DFT results

c-BN, (110) biaxial strain, ε_∥ = +3%, ε_⊥ = 0; DFT (PBEsol); hole mass (harmonic mean over directions) 0.541 m_e; energy relative to the unstrained cell 32.03 meV/atom; mean in-plane stress, positive in tension 27.71 GPa
Zr2RuC (space group P63/mmc, No. 194); r2SCAN meta-GGA (remark: without LO-TO splitting); top optical phonon 511 cm-1
RuAgCu2 (space group P4/mmm, No. 123); r2SCAN meta-GGA; resistivity times mean free path, ρλ (along c) 6.457 10⁻¹⁶ Ω m²
Al6PN5 (space group P31m); DFT (PBEsol); birefringence (extraordinary less ordinary index) 0.087